Simulation summary

According to one-shot HSE06 on r²SCAN+rVV10 orbitals and geometries, an isolated slab with 6 metal-atom layers built from bulk P21/c HfO2 in the (-111) orientation (bare, defects per 44 Å²: 2 Dy on Hf and 1 V_O, dopant position: cation layer 2 (surface = 1)) (remark: not checked against measurements; includes a move of the O vacancy to the surface) has a Dy incorporation energy per Dy (bixbyite Dy2O3 in, monoclinic HfO2 out) of 0.292 eV per Dy.